Calculated properties

W3Ge2Si4 (Cm), +2.25% biaxial strain in the (100) plane, other dimensions held / DFT (LDA) / energy relative to the unstrained structure 22.43 meV/atom / average in-plane normal stress (+ tensile, − compressive) 11.67 GPa